Calculated properties

formula, symmetry, system, theory, remark, surface energy σ [J m⁻²], experiment
ferroelectric lithium niobate, No. 161, "(11-20) face, thickness t = 5.1 Å", PET-OMat-S+D3(BJ) (machine-learned potential), -, 1.13, -
BaN2, C2/c, "(010) surface, 4.4 Å film", GGA-PBEsol, -, 0.71, -
γ-iron, -, "(001) face, thickness t = 5.2 Å", PW91, not the ground state; doubtful: it includes the strain energy of another functional's geometry, 1.95, "Fe (γ, Fm-3m): mean surface energy 2.1 J/m² (polycrystal)"
Al3As2Sb, Imm2, "(010) surface, 6.2 Å film", GGA-PBEsol, -, 0.81, -
B1 strontium oxide, -, "(110) face, thickness t = 7.2 Å", rigid-ion Morse (force field), -, 1.09, -
PtSeTe, No. 156, "(11-20) face, thickness t = 7.9 Å", GGA-PBEsol, -, 1.00, -
nadorite (PbSbO2Cl), -, "(100) face, thickness t = 5.7 Å", GGA-PBEsol, doubtful: it includes the strain energy of another functional's geometry, 0.59, -
YNi2B2C (yttrium nickel borocarbide), No. 139, "(100) face, thickness t = 7.1 Å", RPBE, doubtful: it includes the strain energy of another functional's geometry, 2.13, -
InAlS3, No. 161, "(11-20) face, thickness t = 9.4 Å", GGA-PBE, doubtful: it includes the strain energy of another functional's geometry, 0.34, -
Ti2Mo2CN, No. 44, "(100) face, thickness t = 4.2 Å", PET-OMat-S (machine-learned potential), -, 1.93, -
B2NAs, No. 8, "(010) face, thickness t = 8.4 Å", GGA-PBEsol, doubtful: it includes the strain energy of another functional's geometry, -0.26, -
CaCoNiAs2, I-4m2, "(100) surface, 6.0 Å film", MACE-MPA-0 (machine-learned potential), -, 0.97, -